Simulation summary

As₂S₂Se (R3m, #160) (+1% (0001) biaxial strain) was studied in HSE06+D3, where its computed band gap equals 1.1 eV. When unstrained As2S2Se (amorphous) is measured, the optical gap is 1.79 eV (298 K, photon energy where absorption coefficient is about 8 cm-1, optical transmission). Co₂Pt₂Ni₃ (R-3m, #166) (-1.2% axial strain in the [1-100] direction) was studied in PBEsol, where its computed band gap equals 0.0 eV. Rh₄Fe (R-3m, #166) (under 8 GPa) was studied in LDA, where its computed band gap equals 0.0 eV. Cs₂MnCl₄ (I4/mmm, #139) was studied in HSE06 (remark: not the ground state), where its computed band gap equals 4.5 eV.